First-principles data

Calculations on gaseous H2O2 (name: hydrogen peroxide) with binary-encounter-Bethe (BEB) theory on G0W0 levels//ωB97X-D3(BJ) (remark: not checked against measurements) yield a total cross section for ionization by electron impact at 100 eV of 4.16 Å², a total cross section for ionization by electron impact at 200 eV of 3.62 Å², a total cross section for ionization by electron impact at 500 eV of 2.29 Å² and a total cross section for ionization by electron impact at 1000 eV of 1.43 Å². With binary-encounter-Bethe (BEB) theory on G0W0 levels//ωB97X-D3(BJ), we obtain for gaseous AlCl3(SMe2) (name: trichloro(dimethyl sulfide)aluminium) (remark: not checked against measurements) a total cross section for ionization by electron impact at 100 eV of 21.5 Å², a total cross section for ionization by electron impact at 200 eV of 16.5 Å², a total cross section for ionization by electron impact at 500 eV of 9.36 Å² and a total cross section for ionization by electron impact at 1000 eV of 5.59 Å². Calculations on gaseous NiCl(OH) (name: chloro(hydroxo)nickel) with binary-encounter-Bethe (BEB) theory on G0W0 levels//ωB97X-D3(BJ) (remark: not checked against measurements) yield a total cross section for ionization by electron impact at 100 eV of 8.36 Å², a total cross section for ionization by electron impact at 200 eV of 7.38 Å², a total cross section for ionization by electron impact at 500 eV of 4.84 Å² and a total cross section for ionization by electron impact at 1000 eV of 3.09 Å². With binary-encounter-Bethe (BEB) theory on G0W0 levels//ωB97X-D3(BJ), we obtain for gaseous Si(CF3)Cl (name: chloro(trifluoromethyl)silicon) (remark: not checked against measurements) a total cross section for ionization by electron impact at 100 eV of 11.1 Å², a total cross section for ionization by electron impact at 200 eV of 9.36 Å², a total cross section for ionization by electron impact at 500 eV of 5.81 Å² and a total cross section for ionization by electron impact at 1000 eV of 3.61 Å². With binary-encounter-Bethe (BEB) theory on G0W0 levels//ωB97X-D3(BJ), we obtain for gaseous CuH(hfac) (name: (hexafluoroacetylacetonato)hydridocopper) (remark: not checked against measurements) a total cross section for ionization by electron impact at 100 eV of 21.1 Å², a total cross section for ionization by electron impact at 200 eV of 19.4 Å², a total cross section for ionization by electron impact at 500 eV of 13.0 Å² and a total cross section for ionization by electron impact at 1000 eV of 8.34 Å². With binary-encounter-Bethe (BEB) theory on G0W0 levels//ωB97X-D3(BJ), we obtain for gaseous AlCl3(py) (name: trichloro(pyridine)aluminium) (remark: not checked against measurements) a total cross section for ionization by electron impact at 100 eV of 24.5 Å², a total cross section for ionization by electron impact at 200 eV of 19.1 Å², a total cross section for ionization by electron impact at 500 eV of 11.0 Å² and a total cross section for ionization by electron impact at 1000 eV of 6.63 Å². Calculations on gaseous Sn(SiCl3)Cl3 (name: trichloro(trichlorosilyl)tin) with binary-encounter-Bethe (BEB) theory on G0W0 levels//ωB97X-D3(BJ) (remark: not checked against measurements) yield a total cross section for ionization by electron impact at 100 eV of 24.5 Å², a total cross section for ionization by electron impact at 200 eV of 18.7 Å², a total cross section for ionization by electron impact at 500 eV of 10.6 Å² and a total cross section for ionization by electron impact at 1000 eV of 6.30 Å². With binary-encounter-Bethe (BEB) theory on Hartree-Fock orbitals with an ωB97M-V threshold, we obtain for gaseous La(OAc)3 (name: tris(acetato)lanthanum) (remark: not checked against measurements) a total cross section for ionization by electron impact at 100 eV of 25.2 Å², a total cross section for ionization by electron impact at 200 eV of 21.3 Å², a total cross section for ionization by electron impact at 500 eV of 13.1 Å² and a total cross section for ionization by electron impact at 1000 eV of 8.08 Å².